With HISS, we obtain for the (10-11) facet of Al<sub>7</sub>In<sub>6</sub> [R-3m] (thickness t = 4.8 Å) (remark: doubtful: it includes the strain energy of another functional's geometry) a surface energy σ of 0.67 J m-2.
Calculations on TiMoSi4 [C2/m] with rev-vdW-DF2 (remark: doubtful: it includes the strain energy of another functional's geometry) yield an E<sub>f</sub> of -0.29 eV per atom.